DFT results

Within r2SCAN+rVV10, a free-standing (001) film of 6 cation layers cut from monoclinic (P21/c) HfO2 (at +1.5% biaxial strain, bare) (remark: not checked against measurements) is found to have a mean cation–anion bond length in cation layer 1 (numbered from the surface, average of the two faces) of 2.061 angstrom, a mean cation–anion bond length in cation layer 2 (numbered from the surface, average of the two faces) of 2.124 angstrom and a mean cation–anion bond length in cation layer 3 (numbered from the surface, average of the two faces) of 2.133 angstrom.

a free-standing (-101) film of 8 cation layers cut from monoclinic (P21/c) ZrO2 (with 3 NH3 taken up on each face per 35 Å² cell) was studied in r2SCAN+rVV10 (remark: not checked against measurements; some molecules are loosely bound and turn easily; sensitive to the arrangement of H), where its mean cation–anion bond length in cation layer 1 (numbered from the higher-vacuum-level side) equals 2.147 angstrom, its mean cation–anion bond length in cation layer 2 (numbered from the higher-vacuum-level side) equals 2.147 angstrom, its mean cation–anion bond length in cation layer 3 (numbered from the higher-vacuum-level side) equals 2.144 angstrom, its mean cation–anion bond length in cation layer 4 (numbered from the higher-vacuum-level side) equals 2.143 angstrom, its mean cation–anion bond length in cation layer 5 (numbered from the higher-vacuum-level side) equals 2.143 angstrom and its mean cation–anion bond length in cation layer 6 (numbered from the higher-vacuum-level side) equals 2.143 angstrom.